| crystal | symmetry | functional | result |
|---|---|---|---|
| MgCu5Au7 | Imm2 | DFT (r2SCAN) | electrons per atom (filled shells, Cu 3d) 9.8; band centre from the Fermi level (filled shells, Cu 3d) -2.66 eV; electrons per atom (filled shells, Au 5d) 9.8; band centre from the Fermi level (filled shells, Au 5d) -4.61 eV |
| MoK<sub>2</sub>I<sub>4</sub>O<sub>14</sub> | No. 15 | DFT (r2SCAN) | electrons per atom (filled shells, O 2p) 4.9; band centre from the valence band top (filled shells, O 2p) -2.12 eV |
| BiMnCr2O8 | Cmmm | r2SCAN+U | electrons per atom (filled shells, Cr 3d) 4.0; band centre from the Fermi level (filled shells, Cr 3d) -2.85 eV; electrons per atom (filled shells, O 2p) 4.9; band centre from the Fermi level (filled shells, O 2p) -3.61 eV |
| SnRh<sub>2</sub>Ce | No. 38 | DFT (r2SCAN) | electrons per atom (filled shells, Ce 5d) 2.3; band centre from the Fermi level (filled shells, Ce 5d) -3.39 eV; electrons per atom (filled shells, Ce 4f) 1.1; band centre from the Fermi level (filled shells, Ce 4f) -1.61 eV; electrons per atom (filled shells, Rh 4d) 8.3; band centre from the Fermi level (filled shells, Rh 4d) -2.96 eV |
| Cs3Tl(SeO4)2 | P-3m1 | DFT (r2SCAN) | electrons per atom (filled shells, Se 4p) 1.4; band centre from the valence band top (filled shells, Se 4p) -4.94 eV; electrons per atom (filled shells, O 2p) 4.9; band centre from the valence band top (filled shells, O 2p) -1.84 eV |
| InMoS2 | P63/mmc | r2SCAN+rVV10 | electrons per atom (filled shells, S 3p) 4.3; band centre from the Fermi level (filled shells, S 3p) -5.06 eV |
| ScRb<sub>2</sub>Si<sub>4</sub>O<sub>10</sub>F | No. 87 | DFT (r2SCAN) | electrons per atom (filled shells, Rb 4p) 6.0; band centre from the valence band top (filled shells, Rb 4p) -8.37 eV; electrons per atom (filled shells, Sc 3d) 1.1; band centre from the valence band top (filled shells, Sc 3d) -2.90 eV; electrons per atom (filled shells, Si 3p) 0.9; band centre from the valence band top (filled shells, Si 3p) -4.74 eV |
| Ga<sub>4</sub>Pd<sub>2</sub>NiY | No. 166 | DFT (r2SCAN) | electrons per atom (filled shells, Y 4d) 2.1; band centre from the Fermi level (filled shells, Y 4d) -2.21 eV; electrons per atom (filled shells, Ni 3d) 8.9; band centre from the Fermi level (filled shells, Ni 3d) -2.01 eV; electrons per atom (filled shells, Pd 4d) 9.2; band centre from the Fermi level (filled shells, Pd 4d) -3.82 eV |
| Zn<sub>3</sub>CuZr<sub>2</sub> | No. 194 | DFT (r2SCAN) | electrons per atom (filled shells, Zr 4d) 3.5; band centre from the Fermi level (filled shells, Zr 4d) -1.57 eV; electrons per atom (filled shells, Cu 3d) 9.7; band centre from the Fermi level (filled shells, Cu 3d) -3.17 eV; electrons per atom (filled shells, Zn 3d) 9.9; band centre from the Fermi level (filled shells, Zn 3d) -7.30 eV |
| BiSrS<sub>2</sub>F | No. 129 | r2SCAN+rVV10 | electrons per atom (filled shells, Bi 6s) 1.9; band centre from the valence band top (filled shells, Bi 6s) -10.19 eV; electrons per atom (filled shells, Bi 6p) 2.0; band centre from the valence band top (filled shells, Bi 6p) -3.36 eV; electrons per atom (filled shells, S 3p) 4.8; band centre from the valence band top (filled shells, S 3p) -1.84 eV |
| Au<sub>3</sub>K<sub>2</sub>CsAs<sub>2</sub> | No. 166 | r2SCAN+rVV10 | electrons per atom (filled shells, As 4s) 1.7; band centre from the valence band top (filled shells, As 4s) -10.24 eV; electrons per atom (filled shells, As 4p) 4.2; band centre from the valence band top (filled shells, As 4p) -2.04 eV |
| Bi<sub>3</sub>AgLa<sub>5</sub> | No. 193 | r2SCAN+rVV10 | electrons per atom (filled shells, Bi 6s) 1.6; band centre from the Fermi level (filled shells, Bi 6s) -10.88 eV; electrons per atom (filled shells, Bi 6p) 3.6; band centre from the Fermi level (filled shells, Bi 6p) -2.45 eV |